SnSiO4 (P321, trigonal) | PBEsol | hole effective mass (harmonic mean over directions) 1.526 mₑ
fcc titanium | r2SCAN | electronic DOS in a window of about ±0.2 eV centered on the Fermi energy 1.565 states/eV per atom | Fermi-surface average of v_F 3.472 10⁵ m/s | structural energy difference ΔE relative to the hcp phase 70.97 meV/atom
ZnCdS2 (P-6m2, hexagonal) | HSE06 | theoretical band gap 0.53 eV
Pd2BaSb2 (P4/mmm, tetragonal), biaxially strained by +2% in the (001) plane | CHGNet 0.3.0 (machine-learned potential) | volume per atom 26.9 A^3/atom
VZr3Hf2N6 (C2, monoclinic), under uniaxial strain of -1.5% in the [010] direction | MACE-MPA-0 (machine-learned potential) | ΔE vs. the undeformed cell 2.490 meV/atom | axial stress under uniaxial loading (tensile positive) -4.619 GPa
ReWS2Se2 (P-6m2) | r2SCAN | total magnetic moment per atom 0.11 μ_B/atom
ilmenite magnesium metastannate | r2SCAN (remark: without LO-TO splitting) | highest Γ-point phonon frequency 640 cm-1
SnCa2PI3 (P4/mmm, tetragonal) | PET-OMat-S (machine-learned potential) | lowest zone-center optical phonon frequency (negative if imaginary) -189.3 cm-1
paraelectric SnPS3 | r2SCAN (remark: doubtful: it includes the strain energy of another functional's geometry) | formation enthalpy -0.43 eV per atom
PtPdSe3S (P21), +1.5% uniaxial strain along [010] | HSE06@PBE | theoretical band gap 0.81 eV
TiSi3C4 (P3m1, trigonal) | GFN1-xTB (tight binding) | volume per atom 11.3 A^3/atom
AgIn2 (I4/mmm), at 1.5 GPa | LDA | electronic DOS in a window of about ±0.2 eV centered on the Fermi energy 0.383 states/eV per atom | Fermi-surface average of v_F 12.15 10⁵ m/s